Computed values

| Compound | Space group | Case | Theory | Remark | Result |
|---|---|---|---|---|---|
| anti-CdI2-type Ti$_2$O(10$\bar{1}$0) surface | P$\bar{3}$m1 | 12.9 Å film | DFT-PBE | - | surface energy 2.61 J m-2 |
| Ge$_2$BiGaTe$_5$ | P3m1 | Br-on-Te substitution (site 4 of 5), 20% Br | DFT (LDA) | - | average DOS within approximately ±0.4 eV of the Fermi level 0.293 states/eV per atom |
| BiPTa$_2$O$_4$S$_4$ | Cm | two-dimensional crystal, 1 layer | hybrid DFT (HSE06) | - | computed band gap E$_g$ 3.26 eV |
| ordered Ta$_{0.5}$Nb$_{0.5}$N(100) surface | Imm2 | 4.4 Å film | DFT-PBEsol | - | ⟨d$_{NN}$⟩ 2.094 Å; film thickness measured between the outermost atomic centers 2.795 Å; closest atom–atom distance 2.038 Å |
| TaMoSe4 | P-6m2 | Nb substituting for Ta, 1 in 4 | rev-vdW-DF2 | - | substitution energy -0.20 eV |
| SrPb2Al3Ge3H3 | R3 | - | DFT (r2SCAN) | doubtful: the cell and its end members may not have kept one structure | SrAlGeH–PbAlGeH mixing energy (P3m1 endmembers as reference) -0.708 meV atom⁻¹ |
| CdSe | - | slab model of the (110) surface, about 8 Å thick, with Te for the outermost Se | DFT (LDA) | - | electron work function 4.97 eV |
| CSi$_4$(010) surface | C2/m | 3.5 Å film | DFT-PBE | doubtful: it includes the strain energy of another functional's geometry | surface energy 0.84 J m-2 |